| crystal | case | theory | remark | Sr–Ge stretching force constant for the 3 nearest Ge atoms among the neighbors of Sr and of its initial site [eV/Å²] | radial force constant for the 4th shortest Sr–Ge contact (counting Ge atoms neighbouring Sr or its unrelaxed site) [eV/Å²] | radial force constant for the 5th shortest Sr–Ge contact (counting Ge atoms neighbouring Sr or its unrelaxed site) [eV/Å²] |
|---|---|---|---|---|---|---|
| diamond-cubic germanium | point defect Sr_Ge, charge -2, Sr relaxed off the site, like an interstitial beside a vacancy | HSE06 hybrid DFT | its small supercell probably lowers the symmetry; from a small supercell, whose images affect the defect strongly; rough, as an atom is too loosely held to be harmonic | 4.7 | 4.2 | 1.5 |